At the WC level, a tetragonal Rh8Ta(110) slab (space group I4/mmm, #139) (11.4 Å thick film) shows a calculated band-gap energy of 0.0 eV.
According to r2SCAN meta-GGA, a tetragonal AlMn2Cr(110) slab (space group P4/mmm, #123) (4.0 Å thick film) (remark: doubtful) has a workfunction of 4.7 eV.
At the r2SCAN+D3(BJ)-ATM level, YZr4N4 (space group I4/m) shows an average volume per atom of 14 Å³ per atom.
According to PBEsol+DMFT, trigonal V3SrBa2O9 (space group P-3m1, #164) (remark: doubtful: the run may have ended in a false, metastable or unconverged electronic or spin state) has a largest lasting magnetic moment of any d shell in the paramagnetic regime of 0.641 μB, a maximum short-time (τ = 0) d-shell moment of 1.676 μB and a quasiparticle mass renormalization of 1.719.
At the DFT (PBEsol) level, orthorhombic ordered Sr0.5Ca0.5PdO3 (space group Amm2, #38) shows an electron effective mass of 1.07 m_e.
According to r2SCAN meta-GGA, a Ga substitutional on Sn (next to 3 Ge and 1 Sn) in triclinic Sn5SiGe6 (space group P1, #1) (1 in every 10 substituted) has a ΔE_sub of -0.2 eV.
According to r2SCAN meta-GGA, rhombohedral Ga4N3P (space group R3m, #160) has a lattice parameter along the a axis of 3.335 Å, a c lattice constant of 33.23 Å, a mass density of 5.479 g/cc, a ⟨dNN⟩ of 1.991 Å and a min. internuclear distance of 1.942 Å.
According to HISS+SOC, an orthorhombic YSO(110) slab (space group Cmce, #64) (7.7 Å thick film) has an E_vac − E_CBM of 1.9 eV.
At the DFT (PBEsol) level, a neutral Ga vacancy in EuGaGe (space group P63/mmc) (36-atom cell) shows an average outward relaxation of the first-neighbor shell around the defect of -0.096 Å and a largest displacement of a host atom of 0.181 Å.
According to rMS-RPBEl, monoclinic BiCd2Tl6Sb (space group Pm, #6) has a calculated band-gap energy of 0.0 eV.
At the MACE-MPA-0 (machine-learned potential) level, a neutral In-site vacancy (next to 2 As, 1 P and 1 Sb) in monoclinic ordered InP0.6As0.2Sb0.2 (space group Cm, #8) (30-atom cell, μi = μi(pure element)) shows a formation enthalpy of 1.9 eV.
At the r2SCAN meta-GGA level, cubic Ca6Si2NF (space group Fm-3m, #225) shows a calculated band-gap energy of 0.4 eV.
According to r2SCAN meta-GGA, a neutral H-site vacancy (site 1 of 4) in monoclinic ZnN2H4Te (space group P2_1, #4) (32-atom cell, μi = μi(pure element)) has a formation enthalpy of 1.5 eV.
According to PET-OMAD-S (machine-learned potential), trigonal ordered Rb0.5K2.5As (space group P3m1, #156) has an elastic stiffness coefficient c44 of 5.00 GPa, a polycrystalline Poisson's ratio ν (Hill average) of 0.292, a polycrystalline longitudinal sound velocity of 2.948 km s⁻¹, a vt (polycrystal) of 1.598 km s⁻¹ and an elastic-constant Debye temperature TD of 158.9 K.
According to vdW-DF2, a neutral Sr vacancy in SrZn3Ga (space group I4mm) (25-atom cell) has a near-Fermi-level density of states (DOS, window half-width ≈ 0.4 eV) of 0.445 states/eV per atom.
At the DFT (PBEsol) level, orthorhombic Zn2Au2Pd3Ni (space group Fmmm, #69) shows an E_form of -0.3 eV/atom.
At the r2SCAN meta-GGA level, the (010) surface of BaCo2Ga5 (space group Immm) (6.9 Å film) shows a workfunction of 3.9 eV.
At the PET-MAD-S 1.6 (machine-learned potential) level, rhombohedral ordered In0.2Ga0.8As0.4Sb0.6 (space group R3m, #160) shows a lowest optical phonon frequency at Γ (imaginary shown as negative) of 35.49 1/cm.
According to r2SCAN meta-GGA, the (010) surface of SrMgAu (space group Pnma) (8.9 Å film) has a workfunction of 3.0 eV.
According to HSE06 hybrid DFT, a Lu substitutional on Zr in monoclinic ZrPbK2Te4 (space group P2/m, #10) (1 in every 4 substituted) (remark: doubtful) has a ΔE_sub of -0.7 eV.
At the LAK level, a Fe substitutional on Al (site 1 of 2) in monoclinic AlIn2As3 (space group Pm, #6) (1 in every 4 substituted) shows a total spin moment per cell of 5 μB and a largest single-site spin moment (m_max) of 3.709 μB.
According to HSEsol, hexagonal Ru5Si3 (space group P6_3/mcm, #193) has a near-Fermi-level density of states (DOS, window half-width ≈ 0.4 eV) of 0.443 states/eV per atom.
According to r2SCAN meta-GGA, the (110) surface of RhCoAl2 (space group Fm-3m) (12.3 Å film) has an E_surf of 2.1 J/m2.
According to SCAN0, As substituting for Sn in Sr2SnO4 (space group P42/ncm) (1 in 4) (remark: doubtful) has a total spin moment per cell of 0.500 μB and a largest single-site spin moment (m_max) of 0.149 μB.
At the HSE06 hybrid DFT level, a neutral As-on-P antisite (site 3 of 3) in orthorhombic AlGa6P3As4 (space group Imm2, #44) (28 atoms per supercell) shows a calculated widest band gap in the vicinity of the Fermi level of 2.002 eV and a calculated energy gap between occupied and unoccupied states of 2.002 eV.
At the r2SCAN meta-GGA level, a tetragonal GaGe2Sb(110) slab (space group I-42d, #122) (10.4 Å thick film) shows an E_surf of 0.8 J/m2.
According to rev-vdW-DF2, Hf2Ti2C3N (space group R-3m) has a near-Fermi-level density of states (DOS, window half-width ≈ 0.4 eV) of 0.242 states/eV per atom.
According to HSE06 hybrid DFT, the (11-20) surface of Nb2CN (space group P3m1) (4.6 Å film) has a near-Fermi-level density of states (DOS, window half-width ≈ 0.2 eV) of 0.368 states/eV per atom.
At the HSE06 hybrid DFT level, a trigonal In2AuNi(10-10) slab (space group P-3m1, #164) (3.6 Å thick film) shows a calculated band-gap energy of 0.0 eV.
According to HSE12s, an orthorhombic BiPd4As3(010) slab (space group Imm2, #44) (18.0 Å thick film) has a calculated band-gap energy of 0.0 eV.
At the PET-MAD-S 1.6 (machine-learned potential) level, rhombohedral SnTi2N (space group R3m, #160) shows a bulk modulus B0 of 134 GPa.
According to DFT (PBEsol), a neutral Zr vacancy in MgZrAuAg (space group F-43m) (32-atom cell) has a near-Fermi-level density of states (DOS, window half-width ≈ 0.4 eV) of 0.556 states/eV per atom.